At the DFT-PBEsol level, IrCuAl2 (P4/mmm, no. 123) (with the lattice vectors of NiCuAl2) shows a mean distance to the nearest neighbour of 2.503 Å and a mean distance from the Ir site to its 8 nearest neighbours of 2.541 Å.
According to DFT-PBEsol, CdZn2SSe2 (I-4m2, no. 119) (with the lattice vectors of MgZn2SSe2) has a mean distance to the nearest neighbour of 2.406 Å and a mean distance from the Cd site to its 4 nearest neighbours of 2.587 Å.
According to DFT-PBEsol, matlockite-type PbFBr (with the lattice vectors of BaFBr) has a mean distance to the nearest neighbour of 2.857 Å and a mean distance from the Pb site to its 4 nearest neighbours of 2.608 Å.
At the DFT-PBEsol level, Zn3In2 (R-3m, no. 166) (with the lattice vectors of Li3In2) shows a mean distance to the nearest neighbour of 2.763 Å and a mean distance from the Zn site to its first shell of neighbours of 2.934 Å.
At the DFT-r2SCAN level, TiPd2Sn (Fm-3m) (on the lattice of TiNi2Sn) shows a mean distance to the nearest neighbour of 2.629 Å and a mean distance from the Pd site to its 8 nearest neighbours of 2.629 Å.
According to DFT-PBEsol, K2NaScF6 (Fm-3m, no. 225) (with the lattice vectors of K2NaAlF6) has a mean distance to the nearest neighbour of 2.161 Å and a mean distance from the Sc site to its 6 nearest neighbours of 1.968 Å.